We ran DFT-PBEsol on monoclinic Ni3Pd2Pt2Fe (space group P2/m, no. 10) and found that its formation energy from the elements is -0.03 eV per atom.
We ran HISS on a (100)-oriented orthorhombic InCuAu3 surface (space group Pmmn, no. 59) (8.3 Å film) (remark: doubtful) and found that its DOS within ~0.2 eV of EF is 0.263 states/eV per atom.
We ran DFT-PBEsol on a neutral scandium-on-yttrium antisite (site 2 of 2) in rhombohedral Sc4Y3N7 (space group R-3m, no. 166) (42-atom cell, from the pure elements) (remark: doubtful: it relaxed to a cell whose proportions differ from the given one's by over 8%) and found that its defect formation energy is -0.44 eV.
When a neutral titanium vacancy (site 1 of 2) in orthorhombic ordered Zr0.4Ti0.6N (space group Immm, no. 71) (50-atom cell, from the pure elements) is calculated with r²SCAN+SOC (remark: doubtful: it includes the strain energy of another functional's geometry), the defect formation energy is 2.34 eV.
When a neutral aluminum vacancy (8-fold site) in cubic AlFe2Si (space group Pm-3m, no. 221) (32-atom cell, from the pure elements) is calculated with DFT-PBEsol, the defect formation energy is 3.27 eV.
When 3R-copper aluminum dioxide is calculated with DFT-r2SCAN, the calculated largest gap near EF is 2.246 eV and the calculated energy separation between the highest filled and lowest empty states is 2.246 eV.
When tetragonal Rh4VMg3 (space group P4/mmm, no. 123) is calculated with DFT (LDA) (remark: doubtful: it includes the strain energy of another functional's geometry), the formation energy from the elements is -0.44 eV per atom.
When a (100)-oriented tetragonal Nb2TaC3 surface (space group P4/nmm, no. 129) (7.9 Å film) is calculated with DFT-PBEsol (remark: doubtful), the DOS within ~0.2 eV of EF is 0.456 states/eV per atom.